Computed values

crystal, case, method, remark, C_Q (e²qQ/h) of ¹⁷O [MHz]
amorphous InGaZnO4 of low density (5.53 g/cm³), "O atom (bonded to 2 In, 1 Ga and 1 Zn; 2.27 Å from the defect) at interstitial H (charge -1; as a hydroxyl; nearest metals Zn at 2.4 Å, Ga at 2.5 Å, In at 2.5 Å, In at 2.8 Å and Ga at 3.2 Å)", LAK on r2SCAN geometries, "such values missed their lab check; a learned potential made the glass; metals trap two of the electrons, and in HSE06 such forms are almost never as stable as charge +1; includes a lasting rearrangement of the glass", 3.18